{"compound": "Al(111) with 8.2×10¹⁴ F/cm² on its terrace", "system": "etch step *AlF2 + *F → AlF3(g) (the Al is an adatom, and takes F from the terrace), lateral cell area of 1.10 nm²", "method": "r²SCAN+rVV10", "remark": "other bonds change too; the saddle may be that of another motion", "interatomic Al-F distance in the activated complex (bond made by the reaction) [angstrom]": 3.16, "Al-F interatomic distance at the saddle point, shorter of two bonds the reaction breaks [angstrom]": 1.65, "Al-F distance at the transition state, a bond that the reaction breaks, longer of two [angstrom]": 4.56, "lower bound on the imaginary frequency of the first-order saddle point [1/cm]": 53}
{"compound": "chlorinated (0001) face of α-phase Al₂O₃ with surface densities of 5.1 nm⁻² for terminal Cl and 5.1 nm⁻² for μ-OH", "system": "etch step *AlCl + *O + HF(g) + HF(g) → *AlCl-F + *O-H + HF(g) (HF splitting its H-F bond over AlCl and O, with a second HF as the proton's relay), periodic slab with a lateral area of 1.37 nm²", "method": "r²SCAN+rVV10", "remark": "the saddle covers only a later part of the step", "Al-F distance at the transition state (a bond that the reaction forms) [Å]": 2.08, "F-H distance at the transition state (a bond that the reaction forms) [Å]": 1.30, "O-H distance at the transition state (a bond that the reaction forms) [Å]": 1.00, "F-H distance at the transition state (a bond that the reaction breaks, shorter of two) [Å]": 1.06, "F-H distance at the transition state (a bond that the reaction breaks, longer of two) [Å]": 1.55}